Simulation summary

When KYbSe2 [R-3m, no. 166] is calculated with r²SCAN+rVV10, the mean Bader basin volume (K) is 21.2 Å³, the mean Bader basin volume (Yb) is 15.4 Å³ and the mean Bader basin volume (Se) is 37.8 Å³.

We ran r²SCAN+U on Ba2CaCuV2F14 [C2/c, no. 15] and found that its mean Bader basin volume (Ba) is 23.4 Å³, its mean Bader basin volume (Ca) is 11.3 Å³, its mean Bader basin volume (Cu) is 9.4 Å³, its mean Bader basin volume (V) is 7.7 Å³ and its mean Bader basin volume (F) is 13.7 Å³.

We ran r²SCAN on Ru2HfGa [P4/mmm, no. 123] (remark: metallic, and in good metals electrons carry most of the heat) and found that its electronic thermal conductivity by Wiedemann Franz at 300 K is 65 W/(m K), its bulk over shear modulus is 2.27, its longitudinal sound speed is 5.25 km/s, its transverse sound speed is 2.77 km/s, its mean sound speed is 3.09 km/s, its Debye temperature is 373 K and its minimum lattice thermal conductivity is 0.98 W/(m K).

We ran r²SCAN on YCoSn [C2/m, no. 12] and found that its volume is 20.8 Å³/atom.

When Tl2RuBr2Cl4 [C2/m, no. 12] is calculated with r²SCAN+rVV10, the largest spin moment within a sphere is 1.29 μB.

When Sr2Ir2InSi [P4mm, no. 99] is calculated with r²SCAN, the absorption of a small sphere in water (400 to 700 nm) is 20 μm²/μm³ and the absorption of a small sphere in water (700 to 1350 nm) is 4.7 μm²/μm³.

When Ba2Zn3Ge [Fmmm] is calculated with r²SCAN, the colour CIELAB (L*) is 74, the colour CIELAB (a*) is 6, the colour CIELAB (b*) is 10 and the colour CIELAB (C*) is 12.

When V3Zn3N [Fd-3m, no. 227] is calculated with r²SCAN, the states at the Fermi level per eV per atom of its element (V 3d) is 1.29, the states at the Fermi level per eV per atom of its element (Zn 3d) is 0.018 and the states at the Fermi level per eV per atom of its element (N 2p) is 0.084.

We ran r²SCAN on HfPdCu [I4mm] (remark: metallic, and in good metals electrons carry most of the heat) and found that its electronic thermal conductivity by Wiedemann Franz at 300 K (PBEsol) is 40 W/(m K), its bulk over shear modulus is 2.59, its longitudinal sound speed is 4.53 km/s, its transverse sound speed is 2.29 km/s, its mean sound speed is 2.56 km/s, its Debye temperature is 303 K and its minimum lattice thermal conductivity is 0.80 W/(m K).

We ran r²SCAN shifted to the HSE06 gap on Li2Sr2AsP [P-6m2, no. 187] and found that its refractive index at 589 nm (across c) is 2.94 and its refractive index at 589 nm (along c) is 3.65.

We ran r²SCAN on Zr2TiPt4Sb4 [I-42m, no. 121] and found that its bulk modulus is 127 GPa.

When CdIn4P4S [R3m, no. 160] is calculated with r²SCAN+rVV10, the distance to the next valence band is 0.00 eV.